First-principles data

bare Pd(111), surface Pd atom (bonded to 9 Pd, and to Mo of the adsorbate; level with the adsorbate-free surface's top heavy atom) beside the adsorbed product of the step MoO2Cl2 → MoO2Cl* + Cl*, coverage 0.95 per nm²
functional: r²SCAN ΔSCF on r²SCAN+rVV10 geometries
remark: its lab check passed, but had no case like this; the product may have lower forms
EB(Pd 3d5/2) (EF = 0, calibrated to one experimental line): 335.92 eV
Pd 3d5/2 binding energy shift relative to the substrate peak: 0.83 eV
ΔBE_initial(Pd 3d5/2) vs. substrate peak: 0.42 eV
ΔBE_final(Pd 3d5/2) vs. substrate peak: 0.41 eV